reaction Ru(dmpd)2* + O* → Ru(dmpd)* + CH3C(CH2)CHC(CH3)CH2O* on Ru(0001), dmpd: 2,4-dimethylpentadienyl | harmonic transition-state theory on rev-vdW-DF2 (remark: this method missed its lab check on barriers; the path may rise further; only an estimate, as no saddle converged) | log10 of the forward rate constant in s⁻¹ (200 °C, per site at unit coverages) 10.7 | log10 of the forward rate constant in s⁻¹ (300 °C, per site at unit coverages) 10.8 | log10 of the forward rate constant in s⁻¹ (400 °C, per site at unit coverages) 10.9 | log10 of the backward rate constant in s⁻¹ (300 °C, per site at unit coverages) -5.0
Ge(111), with one H on each top Ge atom, band of the umbrella of CH3 bonded to Si (3 modes per cell) at the reacting site after the step Ge-H* + SiMe3(NMe2) → Ge-SiMe3* + HNMe2, 1.2 nm² cell | rev-vdW-DF2 (remark: not checked against measurements; the product may have lower forms) | infrared intensity (per cell, field normal to the surface) 1.3 km/mol
Zn-O bond cleavage in Zn(OH)(H₂O)₂-OGa(OH)₂(H₂O) (a cluster model for In, Ga, Zn or Sn oxides such as IGZO or ITO) by aqueous HF, with 3 extra explicit water molecules and 1 M etchant, route where the new group first attaches to the metal | PBE0-D3(BJ)/SMD//B3LYP-D4 (remark: this method missed its lab check; the metal has fewer neighbors than in many solids, so may react far more easily than its film; the metal may hold too few waters; ωB97M-V's barriers on metals are below measured ones; forms with a further bridge, which can be much lower, were left out) | Gibbs energy barrier at 25 °C (largest rise from the reactants or any minimum reached first) 32.3 kJ/mol | log10 of the Eyring rate per bond in s⁻¹ (25 °C, 1 mol/L of etchant) 7.1
H in place of one Cu atom 1.2 Å below the Cu(110) surface, H sits at the side of the vacancy, whose formation is included | BEEF-vdW on rescaled rev-vdW-DF2 geometries (remark: the same calculation in rev-vdW-DF2 missed its lab check on pure metals; metastable, as a structure with a displaced host atom lies lower) | substitution energy (H taken from gaseous ½ H2, Cu returned to solid Cu) 0.91 eV | segregation energy (from the like site 3.7 Å deep, negative if this site is favored) -0.50 eV
HfN (space group Fm-3m), free-standing 1.75 nm thick (110) film, 11 atomic layers | RPBE on rescaled r2SCAN geometries (remark: not checked against measurements) | excess energy over the bulk crystal (0 K) 0.198 eV/atom | excess energy per nominal surface area (0 K) 2.37 J/m²
grain-boundary diffusion of F in the bcc W Σ13 (510)[001] symmetric tilt boundary | RPBE (remark: the same calculation in r2SCAN missed its lab check) | activation energy including any defect formation (along [001]) 0.68 eV | activation energy including any defect formation (along [1-50]) 3.40 eV | activation energy in the easiest direction minus the bulk's -0.46 eV | activation energy in the easiest direction minus the bulk's, plus the segregation energy -3.82 eV
BN (space group F-43m), B on N's site, charge 0, spin 1, about Cs symmetry, nucleus: B with 3 N at 1.53 to 1.55 Å and 1 B at 1.73 Å, 1.73 Å from the atom with the most spin, mean of 2 alike | HSE06 (remark: the ground state is unsure; in a test radical the isotropic part was over 25% off the all-electron value) | principal ¹¹B hyperfine value (smallest in size) 34.1 MHz | principal ¹¹B hyperfine value (middle in size) 34.6 MHz | principal ¹¹B hyperfine value (largest in size) 75.4 MHz | core-polarization part of the isotropic ¹¹B hyperfine coupling -14.2 MHz
Ga on Pd's site in amorphous Pd80Si20, mean over sites | r2SCAN (remark: this method missed its lab check; a learned potential made the glass; some hops end in hardly any well; only 1 site gave a value; sites were chosen for an easy hop of the host's atom) | activation energy of the vacancy hop relative to Pd's own (barrier difference less binding) -0.08 eV
Ru/Pt(111) (single adatom, 3% biaxial compression) | PBEsol (remark: the same calculation in r2SCAN+rVV10 missed its lab check on metal adatoms) | adsorption energy from the free atom (negative if bound) -5.012 eV
gaseous CdBr2, from the crystal with space group R3̄m, 1 formula unit per primitive cell | rev-vdW-DF2 | dipole moment 0.01 D | lowest harmonic wavenumber 61 cm-1
wurtzite GaN (space group P63mc), O on N's site next to a vacancy of N, net spin 0 μB at charge +2 and 1 μB at charge +1, in a metastable form at charge +2 | HSE06 (remark: the pair isn't bound at some charges; from an extrapolated curve; such barriers missed their lab check, and real ones can be far lower) | classical capture barrier from the configuration-coordinate curves (electron capture at charge +2) 0.00 eV
amorphous In-Ga-Zn-O (In:Ga:Zn = 1:4:1), O atom (bonded to 1 In, 1 Ga and 1 Zn; 3.43 Å from the defect) at an O vacancy (charge +2; the missing O was bonded to 1 In and 2 Ga; nearest metals Ga at 2.6 Å, In at 2.6 Å, Ga at 2.8 Å, Ga at 3.0 Å and Ga at 3.2 Å) | r2SCAN (remark: not checked against measurements; a learned potential made the glass; without the cell's charged background, about 0.2 eV higher per unit of positive charge; with the core hole its sign may differ) | initial-state O 1s binding-energy shift (relative to its element's mean in the defect-free film) -0.07 eV | initial-state O 1s binding-energy shift (relative to the same atom without the defect) 0.35 eV
molecular N₂ interstitial defect in amorphous GaZnO (Ga/Zn = 5/1), mean of void-adjacent sites | HSE06 (remark: a learned potential made the glass; not checked against measurements; a lower hop is often missed; one hop doesn't show how mobile it is) | lowest single-hop barrier (charge 0, N2 moves to another place) 1.82 eV
monoclinic HfO2 (space group P21/c), Sn on Hf's site next to interstitial Cu, charge +2, spin 1/2, about C1 symmetry | HSE06 | net spin on all the Cu atoms 0.65 electrons | net spin on all the Hf atoms -0.01 electrons | net spin on all the O atoms 0.36 electrons | net spin on all the Sn atoms 0.00 electrons
wurtzite AlN (space group P63mc), Zn on Al's site next to Zr on Al's site, in its lowest form at each charge | r2SCAN (remark: not checked against measurements) | relaxation volume (charge -1, Fermi level at the valence band top) 13.2 Å³ | relaxation volume (charge -1, Fermi level at the conduction band bottom) 6.4 Å³ | slope of the formation energy with tensile biaxial strain in the (001) plane (charge -1, Fermi level at the valence band top) -466 meV/% | slope of the formation energy with tensile strain under uniaxial stress along [100] (charge -1, Fermi level at the valence band top, minimum over orientations) -172 meV/% | slope of the formation energy with tensile strain under uniaxial stress along [100] (charge -1, Fermi level at the valence band top, maximum over orientations) -156 meV/%
B1 MgO, (Ga(Mg)–Na(Mg)) defect complex, charge -1, spin 1/2, about C2v symmetry, nucleus: O with 5 Mg at 2.05 to 2.12 Å and 1 Ga at 2.19 Å, 2.19 Å from the atom with the most spin, mean of 2 alike | HSE06 (remark: this charge is never the stable one) | principal ¹⁷O hyperfine value (smallest in size) -111 MHz | principal ¹⁷O hyperfine value (middle in size) -111 MHz | principal ¹⁷O hyperfine value (largest in size) -143 MHz | core-polarization part of the isotropic ¹⁷O hyperfine coupling 6.50 MHz